RbGdW₂O₈ (rubidium gadolinium tungsten oxide) [C2/c, No. 15]
functional: r2SCAN+SOC
μ_orb of Gd (spins ∥ [0.90 0 1]): 0.015 Bohr magnetons
Gd orbital moment for magnetization along the b axis: 0.013 Bohr magnetons

Li₄MnPdO₆ (lithium manganese palladium oxide) [C2, No. 5]
functional: r2SCAN+SOC
μ_orb of Mn (spins ∥ [0.38 0 1]): -0.013 Bohr magnetons
Mn orbital moment for magnetization along the b axis: -0.013 Bohr magnetons

CrMnGaN (chromium manganese gallium nitride) [P-3m1, No. 164]
functional: r2SCAN+SOC
μ_orb of Cr (spins ∥ [0.30 0.61 1]): -0.018 Bohr magnetons
μ_orb of Mn (spins ∥ [0.30 0.61 1]): 0.003 Bohr magnetons
orbital moment of Cr for a-axis magnetisation: -0.017 Bohr magnetons
orbital moment of Mn for a-axis magnetisation: 0.003 Bohr magnetons

GdLu₃S₆ (gadolinium lutetium sulfide) [P2₁/m, No. 11]
functional: r2SCAN+SOC
Gd orbital moment for magnetization along the b axis: 0.017 Bohr magnetons
μ_orb of Gd (spins ∥ [0.11 0 1]): 0.016 Bohr magnetons

CaCrO₃ (calcium chromium oxide) [C2/c, No. 15]
functional: r2SCAN+SOC
μ_orb of Cr (spins ∥ [1 0 0.45]): -0.033 Bohr magnetons
Cr orbital moment for magnetization along the b axis: -0.027 Bohr magnetons

Zr-Mn-Fe compound Zr₅MnFe₄ [P4/mmm, No. 123]
functional: r2SCAN+SOC
orbital contribution to the Mn magnetic moment with spins oriented along the c axis: -0.003 Bohr magnetons
orbital moment of Mn for a-axis magnetisation: -0.006 Bohr magnetons

Sr2Fe2O5 [Pbam]
functional: r2SCAN+SOC
orbital moment of Fe for a-axis magnetisation: 0.018 Bohr magnetons
orbital contribution to the Fe magnetic moment with spins oriented along the c axis: 0.019 Bohr magnetons

Zr-V-Co compound Zr₃VCo₈ [R3m, No. 160]
functional: r2SCAN+SOC
orbital contribution to the V magnetic moment with spins oriented along the c axis: -0.016 Bohr magnetons
orbital moment of V for a-axis magnetisation: -0.014 Bohr magnetons

NbMnCoIr [Pmmm]
functional: r2SCAN+SOC
orbital contribution to the Mn magnetic moment with spins oriented along the c axis: 0.050 Bohr magnetons
orbital contribution to the Ir magnetic moment with spins oriented along the c axis: 0.023 Bohr magnetons
Nb orbital moment for magnetization along the b axis: -0.017 Bohr magnetons
Mn orbital moment for magnetization along the b axis: 0.037 Bohr magnetons

Fe-Pd-Al compound Fe₂Pd₆Al [Fmmm, No. 69]
functional: r2SCAN+SOC
orbital contribution to the Fe magnetic moment with spins oriented along the c axis: 0.035 Bohr magnetons
orbital moment of Fe for a-axis magnetisation: 0.034 Bohr magnetons

Na₃CoCr₃Se₈ (sodium cobalt chromium selenide) [R-3m, No. 166]
functional: r2SCAN+SOC
orbital contribution to the Cr magnetic moment with spins oriented along the c axis: -0.005 Bohr magnetons
orbital moment of Cr for a-axis magnetisation: -0.001 Bohr magnetons

layered LiFeO₂ [R-3m, No. 166]
functional: r2SCAN+SOC
orbital contribution to the Fe magnetic moment with spins oriented along the c axis: 0.016 Bohr magnetons
orbital contribution to the O magnetic moment with spins oriented along the c axis: 0.002 Bohr magnetons
orbital moment of Fe for a-axis magnetisation: 0.015 Bohr magnetons
orbital moment of O for a-axis magnetisation: 0.002 Bohr magnetons

Fe-Co-Ni compound FeCo₂Ni₅ [Pbam, No. 55]
functional: r2SCAN+SOC
orbital moment of Fe for a-axis magnetisation: 0.049 Bohr magnetons
orbital contribution to the Fe magnetic moment with spins oriented along the c axis: 0.045 Bohr magnetons

Ba₂SrFe₂O₆ (barium strontium iron oxide) [I4/mmm, No. 139]
functional: r2SCAN+SOC
orbital contribution to the Fe magnetic moment with spins oriented along the c axis: 0.019 Bohr magnetons
orbital moment μ_L of Fe with magnetisation parallel to [1 −1 0]: 0.020 Bohr magnetons

MoMn₂GeN [P4/mbm, No. 127]
functional: r2SCAN+SOC
orbital contribution to the Mn magnetic moment with spins oriented along the c axis: 0.013 Bohr magnetons
orbital moment of Mn for a-axis magnetisation: 0.030 Bohr magnetons

TiMn₂B₂ (titanium manganese boride) [I4/mmm, No. 139]
functional: r2SCAN+SOC
orbital contribution to the Mn magnetic moment with spins oriented along the c axis: 0.014 Bohr magnetons
orbital moment of Mn for a-axis magnetisation: 0.014 Bohr magnetons

Ca₂MnIr₃Si₄ (calcium manganese iridium silicide) [P-4m2, No. 115]
functional: r2SCAN+SOC
orbital contribution to the Ca magnetic moment with spins oriented along the c axis: -0.003 Bohr magnetons
orbital contribution to the Mn magnetic moment with spins oriented along the c axis: 0.042 Bohr magnetons
orbital moment of Ca for a-axis magnetisation: 0.000 Bohr magnetons

Na₂Cu₂CrSe₄ (sodium copper chromium selenide) [C2/m, No. 12]
functional: r2SCAN+SOC
μ_orb of Cr (spins ∥ [0.01 0 1]): -0.004 Bohr magnetons
μ_orb of Cr (spins ∥ [1 0 0.70]): 0.002 Bohr magnetons

Zr₂FeIr₃Si₄ (zirconium iron iridium silicide) [P-4m2, No. 115]
functional: r2SCAN+SOC
orbital contribution to the Zr magnetic moment with spins oriented along the c axis: 0.007 Bohr magnetons

Fe5Sn [C2/m]
functional: r2SCAN+SOC
orbital moment μ_L of Sn with magnetisation parallel to [102]: 0.005 Bohr magnetons

TaCr₂B₆ (tantalum chromium boride) [P6/mmm, No. 191]
functional: r2SCAN+SOC
orbital moment of Cr for a-axis magnetisation: 0.010 Bohr magnetons

CrMnCo2 [I4/mmm]
functional: r2SCAN+SOC
orbital contribution to the Cr magnetic moment with spins oriented along the c axis: -0.011 Bohr magnetons
orbital contribution to the Mn magnetic moment with spins oriented along the c axis: 0.012 Bohr magnetons
orbital moment of Cr for a-axis magnetisation: -0.004 Bohr magnetons
orbital moment of Mn for a-axis magnetisation: 0.014 Bohr magnetons

NbMnGa2 [P4/mmm]
functional: r2SCAN+SOC
orbital contribution to the Mn magnetic moment with spins oriented along the c axis: 0.018 Bohr magnetons
orbital moment of Mn for a-axis magnetisation: 0.014 Bohr magnetons

Mn-Be compound MnBe₂ [P6₃/mmc, No. 194]
functional: r2SCAN+SOC
orbital moment μ_L of Mn with magnetisation parallel to [120]: 0.007 Bohr magnetons
orbital moment of Mn for a-axis magnetisation: 0.013 Bohr magnetons

Ta₂Mn₃Ge (tantalum manganese germanide) [P6₃/mmc, No. 194]
functional: r2SCAN+SOC
orbital contribution to the Ta magnetic moment with spins oriented along the c axis: -0.015 Bohr magnetons
orbital contribution to the Mn magnetic moment with spins oriented along the c axis: 0.005 Bohr magnetons
orbital moment of Mn for a-axis magnetisation: 0.014 Bohr magnetons

MgCo₂NiC (magnesium cobalt nickel carbide) [P4/mmm, No. 123]
functional: r2SCAN+SOC
orbital contribution to the Co magnetic moment with spins oriented along the c axis: 0.051 Bohr magnetons

Hf-Fe-Co compound Hf₂Fe₃Co [R-3m, No. 166]
functional: r2SCAN+SOC
orbital contribution to the Hf magnetic moment with spins oriented along the c axis: -0.036 Bohr magnetons
orbital contribution to the Fe magnetic moment with spins oriented along the c axis: 0.050 Bohr magnetons
orbital moment of Hf for a-axis magnetisation: -0.039 Bohr magnetons

LiMn₃Se₂S₄ [P-3m1, No. 164]
functional: r2SCAN+SOC
orbital contribution to the Se magnetic moment with spins oriented along the c axis: 0.017 Bohr magnetons
orbital moment of Se for a-axis magnetisation: 0.018 Bohr magnetons

BaMnGe₂Cl₈ [P-1, No. 2]
functional: r2SCAN+SOC
μ_orb of Mn (spins ∥ [0.29 1 0.27]): 0.006 Bohr magnetons
μ_orb of Mn (spins ∥ [1 −0.30 −0.19]): 0.004 Bohr magnetons

Ti-Ta-Fe compound Ti₄TaFe [C2/m, No. 12]
functional: r2SCAN+SOC
Ta orbital moment for magnetization along the b axis: 0.002 Bohr magnetons
Fe orbital moment for magnetization along the b axis: 0.019 Bohr magnetons
μ_orb of Ta (spins ∥ [1 0 0.35]): 0.002 Bohr magnetons
μ_orb of Fe (spins ∥ [1 0 0.35]): 0.022 Bohr magnetons

La₂MnIr₃Sb₄ (lanthanum manganese iridium antimonide) [P-4m2, No. 115]
functional: r2SCAN+SOC
orbital contribution to the Mn magnetic moment with spins oriented along the c axis: 0.032 Bohr magnetons
orbital moment μ_L of Mn with magnetisation parallel to [110]: 0.052 Bohr magnetons

Fr₂RbVF₆ (francium rubidium vanadium fluoride) [R-3m, No. 166]
functional: r2SCAN+SOC
μ_orb of V (spins ∥ [−0.41 1 0]): -0.035 Bohr magnetons